DFT results

gaseous TaCl2 was studied in ωB97M-V//PBE0-D3(BJ) (remark: a ground state's spin is unsure), where its spin multiplicity of the ground state equals 4.
the gas-phase dissociation Te(SMe)2⁻ → Te(SMe) + SMe⁻ was studied in ωB97M-V//ωB97X-D3(BJ) (remark: not checked against measurements), where its 0 K dissociation energy equals 1.32 eV.
An O atom (bonded to 1 In, 1 Ga and 1 Zn; 3.75 Å from the defect) at an O vacancy (charge +2; the missing O was bonded to 3 Ga; nearest metals Ga at 2.3 Å, Ga at 2.6 Å, Ga at 2.8 Å, Ga at 2.8 Å and Zn at 2.9 Å) in amorphous multicomponent oxide with In, Ga and Zn cations in a mole ratio of 1:3:2 was studied in r2SCAN meta-GGA (remark: not checked against measurements; a learned potential made the glass; without the cell's charged background, about 0.2 eV higher per unit of positive charge; with the core hole its sign may differ), where its initial-state contribution to the O 1s binding energy shift from the average over O atoms in the defect-free film equals -0.02 eV and its initial-state O 1s core-level binding energy shift relative to the same atom in the defect-free structure equals 0.13 eV.
Within scalar-relativistic CCSD(T), a pair of neutral Ca and Mn atoms in vacuum (lowest state identified, atoms colliding head-on, vs. initial relative kinetic energy) (remark: not checked against measurements) is found to have a r_min at 10 eV of 1.471 Å, a r_min at 30 eV of 1.190 Å, a r_min at 100 eV of 0.913 Å, a r_min at 300 eV of 0.695 Å, a r_min at 1000 eV of 0.4943 Å and a r_min at 3000 eV of 0.3304 Å.
Mo_Zr in tetragonal zirconium(IV) oxide was studied in DD-RSH-CAM, where its zero-phonon line for electron capture in charge state +2 equals 3.47 eV, its reorganization energy for electron capture by the q = +2 defect equals 1.09 eV, its average phonon energy ⟨ħω⟩ for electron trapping at a defect of charge +2 equals 89 meV, its lower-bound estimate of the Huang–Rhys parameter S for electron trapping in charge state +2 equals 12.3, its classical electron capture barrier ΔEb (initial charge +2) equals 1.28 eV and its PL peak position for radiative electron capture by the +2 charge state equals 2.37 eV.
one Ir atom on free-standing graphene with a single C vacancy was studied in r2SCAN+rVV10 (remark: this method missed its lab check), where its −ΔE_ads at the most stable site, relative to the free atom equals 9.35 eV, its transition-state energy for penetration relative to the free atom equals -5.84 eV, its energy of the Ir atom at its global minimum site, bulk Ir as reference equals -1.77 eV, its ΔETS for passing through the sheet (ref. bulk Ir) equals 1.74 eV, its lowest-energy-site energy with respect to an adatom on the pristine monolayer equals -8.16 eV and its energy change from an adatom on the pristine sheet to the transition state for crossing the sheet equals -4.65 eV.
the reaction MoO2F2* + Si(CH3)3* → MoO2F* + SiF(CH3)3* on Mo(110) was studied in harmonic transition-state theory on optB88-vdW//rev-vdW-DF2 (remark: the same calculation in rev-vdW-DF2 missed its lab check on barriers; a lower minimum lies just before the saddle; only an estimate, as no saddle converged; further bonds break past the saddle), where its common logarithm of the rate constant of the forward reaction in s⁻¹ per site, at 200 °C and unit coverages equals -2.2, its common logarithm of the rate constant of the forward reaction in s⁻¹ per site, at 300 °C and unit coverages equals 0.6 and its common logarithm of the rate constant of the forward reaction in s⁻¹ per site, at 400 °C and unit coverages equals 2.6.
Within optB88-vdW//rev-vdW-DF2, CHNH2 adsorbed on Al-terminated Al3Ta(110) (remark: the same calculation in rev-vdW-DF2 missed its lab check) is found to have a formation energy E_f with respect to gaseous CH4, NH3 and H2 of 1.27 eV.
A Zn atom (bonded to 4 O; 2.55 Å from the defect) at an O vacancy holding one H (charge +1; as H on metal; the missing O was bonded to 3 Ga; nearest metals Ga at 1.6 Å, Ga at 2.1 Å, Ga at 2.7 Å, Ga at 2.8 Å and In at 3.3 Å) in amorphous InGaZnO4 (cooled at 3 K/ps) was studied in HSE06 on r2SCAN geometries (remark: such values missed their lab check; a learned potential made the glass; includes a lasting rearrangement of the glass), where its ⁶⁷Zn quadrupolar coupling constant C_Q equals -18.4 MHz.
Within rev-vdW-DF2, the reaction of adsorbed Si3H8 with adsorbed I to form adsorbed SiH3SiH2SiH2 and adsorbed HI on the Si-terminated (110) facet of Mo3Si (remark: this method missed its lab check) is found to have an activation energy relative to the separately adsorbed reactants of 1.16 eV.
Within r2SCAN meta-GGA, an In atom (bonded to 6 O; 3.73 Å from the defect) at an O vacancy holding one H (charge +1; as H on metal; the missing O was bonded to 3 In; nearest metals In at 2.0 Å, In at 2.1 Å, In at 2.2 Å, In at 3.7 Å and In at 3.7 Å) in indium gallium oxide (amorphous, 3 In per 1 Ga) (remark: such values missed their lab check, which had only other elements; a learned potential made the glass) is found to have a C_Q(¹¹⁵In) of 177 MHz and a ηQ of 0.61.
Within r2SCAN meta-GGA, a Zn atom (bonded to 4 O; to 5 O without the defect; 2.48 Å from the defect) at an O vacancy (charge +2; the missing O was bonded to 2 In and 2 Zn; nearest metals Zn at 2.5 Å, Zn at 2.5 Å, In at 2.5 Å, In at 3.0 Å and Zn at 3.1 Å) in amorphous In-Ga-Zn oxide (In:Ga:Zn = 2:1:3) (remark: not checked against measurements; a learned potential made the glass; without the cell's charged background, about 0.2 eV higher per unit of positive charge; with the core hole its sign may differ) is found to have an initial-state contribution to the Zn 1s binding energy shift from the average over Zn atoms in the defect-free film of 0.30 eV and an initial-state Zn 1s core-level binding energy shift relative to the same atom in the defect-free structure of 0.36 eV.